## cubic Rh2AuGe (rhodium gold germanide) in Fm-3m, No. 225
PBEsol results
lowest optical phonon frequency at Γ (imaginary shown as negative): 130.9 cm⁻¹

## orthorhombic FeZn3O4 (iron zinc oxide) in Amm2, No. 38, up-up-down spin configuration
r2SCAN-L results
N(E) within ~0.4 eV of EF: 0.202 states/eV per atom
spin polarization near the Fermi level: -27.85 %
maximum spin magnetic moment on a single atom: 3.539 μ_B
energy difference E − E(ferromagnetic start): -1.028 meV per Fe atom

## orthorhombic Nb-Mo compound Nb11Mo in Cmmm, No. 65
vdW-DF3-opt2 results
N(E) within ~0.4 eV of EF: 1.304 states/eV per atom

## LiBrF6 in R-3m
r2SCAN results
ΔHf: -1.35 eV/atom

## tetragonal RbMg4Sb3 (rubidium magnesium antimonide) in P4/mmm, No. 123, uniaxial strain ε = +1% along [001]
AM05 results
hole effective mass (harmonic mean over directions): 0.553 mₑ
E_strain: 0.259 meV/atom
axial stress under uniaxial loading (tensile positive): 0.276 GPa

## hexagonal Gd-Zn compound GdZn5 in P6/mmm, No. 191
SevenNet-l3i5 (machine-learned potential) results
ΔHf: -0.29 eV/atom

## tetragonal BaLaTi2O6 (barium lanthanum titanium oxide) in P4/mmm, No. 123
WC results
N(E) within ~0.2 eV of EF: 0.266 states/eV per atom

## orthorhombic Fe3B (iron boride) in Pnma, No. 62
HSE06 results
N(E) within ~0.4 eV of EF: 0.309 states/eV per atom
spin polarization near the Fermi level: -28.02 %
maximum spin magnetic moment on a single atom: 3.040 μ_B

## tetragonal SSiU in P4/nmm, No. 129, +0.8% biaxial strain parallel to (001)
PBEsol+SOC results
net spin moment: 0.43 μB/atom

## monoclinic Pt-Ag compound Pt3Ag7 in C2/m, No. 12, +1.5% biaxial strain parallel to (001), zero out-of-plane strain
PBEsol results
N(E) within ~0.2 eV of EF: 0.388 states/eV per atom
E_strain: 7.562 meV/atom
mean in-plane stress (negative in compression): 4.798 GPa

## cubic Co2AgS4 (cobalt silver sulfide) in Fd-3m, No. 227
HSE06 results
calculated energy gap: 0.00 eV

## orthorhombic GeMoSi2Ti4 in Imm2, No. 44, -1.2% biaxial strain parallel to (001)
HSE06 results
mean atomic volume: 14.8 Å³ per atom

## tetragonal SrAg2F8 (strontium silver fluoride) in I422, No. 97
MS2 results
remark: doubtful: it includes the strain energy of another functional's geometry
ΔHf: -1.80 eV/atom

## monoclinic Br4C in C2/c, No. 15, external pressure of 8 GPa
RS-DDH results
calculated Eg^dir: 4.335 eV

## Cu2SiS2Se in Imm2
PET-OMAD-S (machine-learned potential) results
K0: 83 GPa

## monoclinic Fe-Cu compound Fe3Cu5 in P2/m, No. 10
HSE06 results
net spin moment: 0.00 μB/atom